Computed values

We ran r2SCAN meta-GGA on NbTi3Si2Ge2 in Pm and found that its mean distance from the Nb site to its 7 nearest neighbours is 2.675 Å.